{"compound": "bare (-111) surface of monoclinic ZrO2", "system": "C atom (in C2H5; bonded to 2 H and C, and to Zr of the surface; C-C 1.53 Å, C-surface Zr 2.39 Å) of the adsorbed product of the step ZnEt* → Zn* + Et* (earlier: ZnEt2 dissociates at its bond to Et), coverage 0.75 × 10¹⁴ cm⁻²", "method": "HSE06 ΔSCF on r2SCAN+rVV10 geometries", "remark": "its lab check passed, but had no case like this; the product may have lower forms", "core-level C 1s binding energy (from the vacuum level of the adsorbate-free surface, calibrated to one measured line) [eV]": 288.17}
{"compound": "amorphous In-Ga-Zn oxide (In:Ga:Zn = 2:3:1)", "system": "O atom (neighbours Zn at 1.92 Å (which has 4 O), Ga at 1.95 Å (4 O), In at 2.19 Å (5 O), In at 2.46 Å (6 O); 2.85 Å from the defect) at an O vacancy (charge 0; the missing O was bonded to 1 In and 2 Ga; nearest metals Ga at 1.6 Å, In at 1.7 Å, Ga at 2.2 Å, Zn at 2.9 Å and In at 3.1 Å)", "method": "DFT-r2SCAN", "remark": "not checked against measurements; a learned potential made the glass; with the core hole its sign may differ", "initial-state O 1s binding-energy shift (relative to its element's mean in the defect-free film) [eV]": 0.76, "initial-state O 1s binding-energy shift (relative to the same atom without the defect) [eV]": 0.38}
{"compound": "theta-Al2O3", "system": "silicon-for-aluminum substitution (Si_Al), Al site surrounded by 4 O atoms averaging 1.77 Å away, m_tot(q = +1) = 0 μB, m_tot(q = 0) = 1 μB", "method": "DD-r2SCAN", "remark": "one charge is never the lowest (negative U)", "mass-weighted displacement ΔQ between the charge states (+1/0) [amu^½ Å]": 2.32, "largest displacement of an atom between the charge states (+1/0) [Å]": 0.22}
{"compound": "MgZn7Se8", "space_group": "F-43m", "system": "boron-for-magnesium substitution (B_Mg), chemically ordered alloy, elemental reservoirs (Δμi = 0 for all species)", "method": "DFT-HSE06", "remark": "not checked against measurements", "formation energy with Fermi level in mid gap [eV]": 3.28, "most stable charge with Fermi level in mid gap [e]": 1, "formation energy with Fermi level at valence band top (charge +1) [eV]": 2.03}
{"compound": "amorphous oxide of Ga and Zn in the atomic ratio 2:1", "system": "Zn atom (bonded to 4 O at 1.93 to 2.02 Å), pristine structure from quench run 6", "method": "LAK on r2SCAN geometries", "remark": "such values missed their lab check; a learned potential made the glass", "quadrupole coupling C_Q of ⁶⁷Zn [MHz]": 12.3}
{"compound": "TaN", "space_group": "P-6m2", "system": "beryllium impurity atoms dissolved, element-rich limits at μi = μi(pure element) or where a vacancy formation energy reaches zero, other compounds neglected", "method": "RPBE on r2SCAN geometries", "remark": "the same calculation in r2SCAN missed its lab check; this route is in doubt", "equilibrium activation energy of diffusion by Ta vacancies, from its most stable site (Ta-rich) [eV]": 4.43, "equilibrium activation energy of diffusion by Ta vacancies, from its most stable site (N-rich) [eV]": 2.53}
{"compound": "CaF2", "space_group": "Fm-3m", "system": "Si migration by the interstitial mechanism, path: the lowest for long-range travel, charge 0", "method": "DFT-r2SCAN", "remark": "not checked against measurements", "migration barrier [eV]": 0.37}
{"compound": "4H-SiC", "system": "chlorine–nitrogen defect pair (Cl_C–N_i), 4H polytype, charge -1, spin 1/2, on the hexagonal site of C, about Cs symmetry, nucleus: Si with 4 C at 1.84 to 1.90 Å and 1 Si at 2.51 Å, 2.51 Å from the atom with the most spin, mean of 2 alike", "method": "DFT-HSE06", "remark": "rough, as it's sensitive to the k-mesh; the isotropic part lacks core polarization", "isotropic ²⁹Si hyperfine coupling a [MHz]": -28.1, "axial ²⁹Si hyperfine coupling b (A∥ = a + 2b) [MHz]": -1.22}
{"compound": "amorphous InGaZnO_x (In/Ga/Zn molar ratio 4/1/1)", "system": "O atom (bonded to 4 In; 2.89 Å from the defect) at an O vacancy holding two H (charge +2; as one H on metal and a hydroxyl; the missing O was bonded to 3 In and 1 Zn; nearest metals In at 2.1 Å, In at 2.3 Å, Zn at 2.3 Å, In at 2.6 Å and Ga at 3.3 Å)", "method": "LAK on r2SCAN geometries", "remark": "such values missed their lab check; a learned potential made the glass", "quadrupole coupling C_Q of ¹⁷O [MHz]": -1.51}
{"compound": "zircon-type HfSiO4", "system": "boron–vacancy defect pair (B_Si–v_O), charge 0, spin 1/2, about Cs symmetry, nucleus: B with 3 O at 1.39 Å, part of the defect, 4.13 Å from the atom with the most spin", "method": "DD-PBE0 on HSE06 geometries", "isotropic ¹¹B hyperfine coupling a [MHz]": -1.15, "axial ¹¹B hyperfine coupling b (A∥ = a + 2b) [MHz]": 1.22, "quadrupole coupling eQVzz/h of ¹¹B [MHz]": 3.40, "net spin on the atom (in its Voronoi cell) [electrons]": 0.073}
{"compound": "interstitially incorporated Co in amorphous Zr2Al2O7", "system": "in the 0 charge state, mean over the most stable site of each cell", "method": "DFT-r2SCAN", "remark": "not checked against measurements; a learned potential made the glass; charge or spin leaves the guest in some cells", "solution energy (against bulk Co) [eV]": 2.41, "solution energy (against a free Co atom) [eV]": -2.22}
{"compound": "WS2", "space_group": "P6_3/mmc", "system": "2H polytype, pure shear stress on the (0001) plane in the [1-100] direction", "method": "rev-vdW-DF2", "true shear stress (at 1.4% shear strain) [GPa]": 0.23, "true shear stress (at 2.4% shear strain) [GPa]": 0.38, "true shear stress (at 3% shear strain) [GPa]": 0.44, "true shear stress (at 3.5% shear strain) [GPa]": 0.51, "true shear stress (at 4.4% shear strain) [GPa]": 0.57, "true shear stress (at 5.2% shear strain) [GPa]": 0.59}
{"compound": "O vacancy holding two H in amorphous In-Ga oxide (In:Ga = 1:5)", "method": "HISS", "remark": "a learned potential made the glass; not checked against measurements", "standard deviation over sites of the lowest single-hop barrier (charge 0, from two H on metals to one H on metal and a hydroxyl) [eV]": 0.25}
{"compound": "MoCl5 adsorbed on bare AlN(10-10)", "system": "coverage 1.08 per nm², intact", "method": "RPBE-D3//r2SCAN+rVV10", "remark": "not checked against measurements; partly dissociated, with a bond stretched by over 18%; at best metastable, as a reacted form is lower in r2SCAN+rVV10", "adsorption energy (negative if bound) [eV]": -5.40}
{"compound": "aqueous species Hg(NH2OH)2(H2O)3²⁺", "system": "distorted square pyramidal, singlet, ligand bound by 2 amine N, protonated at O on N ×2; ligand, in any protonation state: hydroxylamine", "method": "B3LYP-D4/C-PCM with no outer waters", "highest harmonic wavenumber [cm-1]": 3844}
{"compound": "amorphous In-Zn oxide (In:Zn = 2:1)", "system": "O atom (bonded to 1 In and 3 Zn; 3.65 Å from the defect) at two interstitial H from a split H2 (charge 0; as one H on metal and a hydroxyl; the metals nearest to either H are Zn at 1.8 Å, In at 2.0 Å, Zn at 2.5 Å, In at 2.6 Å and In at 2.6 Å)", "method": "HSE06 on r2SCAN geometries", "remark": "such values missed their lab check; a learned potential made the glass", "quadrupole coupling C_Q of ¹⁷O [MHz]": 2.16}
{"compound": "the reaction MoO2Cl2* → MoOCl2* + O* on Mo(321) precovered with 7.2 CH3 per nm²", "system": "1.11 nm² cell", "method": "RPBE//rev-vdW-DF2", "remark": "the layer rearranges into a higher form than its reference, and a lower one may exist; the saddle has no imaginary mode on a rigid slab; the search may have missed a lower arrangement of the layer", "activation barrier from the adsorbed reactant [eV]": 0.39}
{"compound": "gaseous MnCp(CO)2(PH3)⁻", "system": "in loosely held pieces, anion of: dicarbonyl(cyclopentadienyl)(phosphine)manganese", "method": "ωB97M-V//ωB97X-D3(BJ)", "ground-state spin multiplicity": 2}
{"compound": "reaction Co(acac)3* → Co(CH3C(O)CHC(CH2)O)(acac)2* + H* on Co/Si-terminated CoSi(100) precovered with 10.2 H per nm²", "system": "1.56 nm² cell, acac: acetylacetonate", "method": "RPBE//rev-vdW-DF2", "remark": "it binds differently on the clean surface", "energy of the transition state less that on the clean surface, both relative to the gas [eV]": 2.08}
{"compound": "amorphous oxide of In and Ga in the atomic ratio 1:2", "system": "Ga atom (bonded to 4 O; 2.33 Å from the defect) at interstitial H (charge +1; as a hydroxyl; nearest metals Ga at 2.3 Å, Ga at 2.7 Å, In at 2.7 Å, Ga at 2.8 Å and Ga at 2.9 Å)", "method": "LAK on r2SCAN geometries", "remark": "such values missed their lab check; a learned potential made the glass; includes a lasting rearrangement of the glass", "quadrupole coupling C_Q of ⁷¹Ga [MHz]": 17.8}
{"compound": "amorphous oxide of In and Zn in the atomic ratio 1:5", "system": "O atom (bonded to 4 Zn; 2.53 Å from the defect) at interstitial H (charge -1; as H on metal; nearest metals Zn at 1.6 Å, Zn at 1.6 Å, Zn at 2.6 Å, Zn at 2.7 Å and Zn at 2.9 Å)", "method": "HSE06 on r2SCAN geometries", "remark": "such values missed their lab check; a learned potential made the glass; the structure isn't a minimum in HSE06; usually not the lowest form at this charge; includes a lasting rearrangement of the glass", "quadrupole coupling C_Q of ¹⁷O [MHz]": 2.65}
{"compound": "gas-phase formation of Al(CH3)Cl2 and BCl2CH3 from Al(CH3)2Cl and BCl3 via ligand exchange", "method": "PBE0-D3(BJ)//ωB97X-D3(BJ)", "remark": "not checked against measurements", "activation enthalpy at 298 K (from separated reactants, singlet path) [kJ/mol]": 3.6}
{"compound": "Pt2Al3", "space_group": "P-3m1", "system": "freestanding (01-12) thin film (t = 0.85 nm), thickness of 12 atomic planes", "method": "RPBE on rescaled r2SCAN geometries", "remark": "not checked against measurements", "excess energy over the bulk crystal (0 K) [eV/atom]": 0.322, "excess energy per nominal surface area (0 K) [J/m²]": 1.34}
{"compound": "amorphous oxide of In and Zn in the atomic ratio 1:1", "system": "Zn atom (bonded to 4 O; 3.82 Å from the defect) at an O vacancy with one H 2.3 Å away (charge -1; as H on metal; the missing O was bonded to 1 In and 3 Zn; the metals nearest to the vacant site are In at 1.9 Å, Zn at 2.0 Å, Zn at 2.2 Å, Zn at 2.2 Å and In at 3.0 Å)", "method": "HSE06 on r2SCAN geometries", "remark": "such values missed their lab check; a learned potential made the glass; it may ionize in a larger cell; metals trap two of the electrons, and in HSE06 such forms are almost never as stable as charge +1", "quadrupole coupling C_Q of ⁶⁷Zn [MHz]": -32.3}
{"compound": "rock salt PbSe", "space_group": "Fm-3m", "system": "tin-for-lead substitution (Sn_Pb), chemical potentials referenced to the elemental phases", "method": "DFT-HSE06", "remark": "not checked against measurements", "formation energy with Fermi level in mid gap [eV]": 0.43, "most stable charge with Fermi level in mid gap [e]": 0.00, "formation energy with Fermi level at valence band top (charge 0) [eV]": 0.43}
{"compound": "GaN(10-10), with one NH2 on each top Ga and one H on each top N", "system": "band of the wag of NH2 bonded to Ga (mixed with the Ga-N stretch of NH2 bonded to Ga; the lower in wavenumber of 2 such; one mode per cell) at the reacting site after the step N-H* + HfCl4 → N-HfCl3* + HCl, 1.0 nm² cell", "method": "DFT-PBEsol", "remark": "the product may have lower forms; less sure, as it couples to atoms that were held", "harmonic wavenumber [cm-1]": 579}
{"compound": "amorphous oxide of Ga and Zn in the atomic ratio 1:1", "system": "O atom (neighbours Ga at 1.84 Å (which has 4 O), Zn at 1.98 Å (4 O), Zn at 2.01 Å (3 O); 2.67 Å from the defect) at an O vacancy holding two H (charge 0; as two H on metals; the missing O was bonded to 1 Ga and 2 Zn; nearest metals Ga at 1.8 Å, Zn at 2.0 Å, Zn at 2.1 Å, Zn at 2.8 Å and Zn at 3.7 Å)", "method": "LAK on r2SCAN geometries", "remark": "such values missed their lab check; a learned potential made the glass", "quadrupole coupling C_Q of ¹⁷O [MHz]": 5.05, "field-gradient asymmetry η": 0.47}
{"compound": "Al-substituted Si3Ge (P-4m2, 0.521% of Si atoms replaced, dopant density 1.9×10²⁰ cm⁻³)", "system": "ordered-alloy crystal, periodically repeated neutral dopant, C2v site next to 2 Si and 2 Ge, fixed undoped r2SCAN cell, no spin–orbit coupling", "method": "TASK on r2SCAN geometries", "remark": "not checked against measurements; another form is close in energy, and other methods may prefer it", "Fermi level below the valence band edge (undoped host with as many holes in rigid bands) [eV]": 0.138, "density of states at the Fermi level (undoped host with as many holes in rigid bands) [per eV per cm³]": 2.3e+21}
{"compound": "uncovered (111) face of aluminum", "system": "F atom (bonded to C; one of 2 alike) of intact adsorbed CF2, coverage 0.91 × 10¹⁴ cm⁻²", "method": "PBEsol ΔSCF on r2SCAN+rVV10 geometries", "remark": "its lab check passed, but had no case like this; at best metastable, as a reacted form is lower", "core-level F 1s binding energy (from the Fermi level, calibrated to one measured line) [eV]": 685.75}
{"compound": "HfO2 in the polar orthorhombic Pca2_1 structure with La replacing 6.25% of the cations and O vacancies on 1.56% (compensating) and 1.56% (uncompensated) of the O sites", "system": "no applied stress, one quasirandom Hf30La2O62 supercell, single-domain homogeneous reversal by way of the T phase (P4_2/nmc)", "method": "r2SCAN+rVV10", "remark": "not checked against measurements; the tetragonal structure is distorted", "switching barrier [meV per formula unit]": 78.3, "energy of the reversed state relative to the start, with the dopants left in place [meV per formula unit]": 56.5, "spontaneous polarization (half the charge switched along c) [μC/cm²]": 43.8}
{"compound": "surface decomposition of CH2CHC* to CHCHC* + H* on the Al termination of Ni2Al3(10-11)", "method": "rev-vdW-DF2", "remark": "not checked against measurements", "reaction energy (each species adsorbed separately) [eV]": 0.02}
{"compound": "AlCl adlayer on Al-terminated NiAl(100)", "system": "surface cell area 1.0 nm²", "method": "optB88-vdW//rev-vdW-DF2", "remark": "not checked against measurements", "mean adsorption energy per adsorbate (negative if bound) (1.0 per nm²) [eV]": -2.63, "mean adsorption energy per adsorbate (negative if bound) (3.0 per nm²) [eV]": -2.44, "mean adsorption energy per adsorbate (negative if bound) (4.0 per nm²) [eV]": -2.39, "mean adsorption energy per adsorbate (negative if bound) (5.0 per nm²) [eV]": -2.32, "mean adsorption energy per adsorbate (negative if bound) (6.0 per nm²) [eV]": -2.25, "mean adsorption energy per adsorbate (negative if bound) (7.0 per nm²) [eV]": -2.20}